DFT results

When AlBrCl4Sn in C2/m is calculated with r2SCAN+rVV10 shifted to the HSE06 gap, the refractive index at long wavelengths is 1.82, the electronic permittivity is 3.30, the refractive index at 589 nm is 1.87, the birefringence at long wavelengths is 0.056, the birefringence at 589 nm is 0.059 and the Abbe number is 20.

We ran r2SCAN on SrAu2Ga in Pnma and found that its states at Fermi level with spin-orbit coupling is 0.22 per eV per atom.

When Ta3RhBe8 in P3m1 is calculated with r2SCAN, the formation energy is -0.35 eV/atom.

We ran r2SCAN on ZnGa2Al in P4/mmm and found that its plasma frequency is 11.84 eV, its rms Fermi velocity is 16.1 ×10⁵ m/s, its resistivity times mean free path is 5.87 ×10⁻¹⁶ Ω m², its lowest plasma frequency is 11.35 eV, its highest plasma frequency is 12.08 eV and its resistivity times mean free path along best axis is 5.68 ×10⁻¹⁶ Ω m².

We ran r2SCAN on intermetallic Zr3RhPt2Zn3 in P-62m and found that its unscreened plasma energy of free electrons is 3.30 eV, its least unscreened plasma energy over polarisations is 2.98 eV, its lowest plasmon is 13.97 eV, its sunlight absorbed by an opaque piece is 43 %, its daylight through a 10 nm film is 21 % and its width of hyperbolic range is 0.00 eV.

When intermetallic Mg6RhIr2 in P-3m1 is calculated with r2SCAN, the width of hyperbolic range is 0.00 eV and the mean interband ε2 from 800 to 2500 nm is 30.

We ran r2SCAN+U+rVV10 on Br2FMnTl in P4/mmm and found that its calculated least direct gap is 2.47 eV and its calculated band gap with spin-orbit coupling is 2.14 eV.

We ran r2SCAN+U on NaNpTaO6 (sodium neptunium tantalum oxide) in P-31c and found that its formation energy is -2.85 eV/atom.

We ran r2SCAN+rVV10 on SrGeS3 in C2/m and found that its quadrupole coupling size (Ge) is 37.2 MHz and its highest NQR line (Ge) is 5.68 MHz.

We ran r2SCAN on MgSn2O3 (magnesium tin oxide) in Pnma and found that its electrons per atom (filled shells, Sn 5s) is 1.5, its band centre from the valence band top (filled shells, Sn 5s) is -5.49 eV, its electrons per atom (filled shells, Sn 5p) is 1.4, its band centre from the valence band top (filled shells, Sn 5p) is -4.04 eV, its electrons per atom (filled shells, O 2p) is 5.1 and its band centre from the valence band top (filled shells, O 2p) is -4.38 eV.

When Ca3Co2Cu2As4 (calcium cobalt copper arsenide) in P-3m1 is calculated with r2SCAN, the mean Bader basin volume (Ca) is 13.6 Å³, the mean Bader basin volume (Co) is 14.8 Å³, the mean Bader basin volume (Cu) is 17.0 Å³ and the mean Bader basin volume (As) is 27.2 Å³.

We ran r2SCAN on Ni2Pd3Cu3 in Immm and found that its field gradient Vzz (Ni) is -4.44 ×10²¹ V/m², its field gradient's asymmetry (Ni) is 0.18, its quadrupole coupling size (Ni) is 17.4 MHz and its highest NQR line (Ni) is 8.75 MHz.

When intermetallic TaNbMoCr in F-43m is calculated with r2SCAN, the states at the Fermi level is 0.76 per eV per atom.

When Zr2AtBr5 in Amm2 is calculated with r2SCAN + spin-orbit coupling, the valence spin splitting is 5 meV, the valence spin splitting coefficient α is 0.50 eV Å and the conduction spin splitting is 1 meV.

We ran HSE06 on CuCoS4 (copper cobalt sulfide) in P2/m and found that its calculated band gap is 0.00 eV.

We ran r2SCAN on GdBe2B4O8(BO3) in Pna21 and found that its magnetisation is 0.44 T.